First-principles data

ordered Sn0.4375Ge0.5625 in P3m1, trigonal by DFT (r2SCAN) (remark: without LO-TO splitting) => highest Γ-point phonon frequency 259 1/cm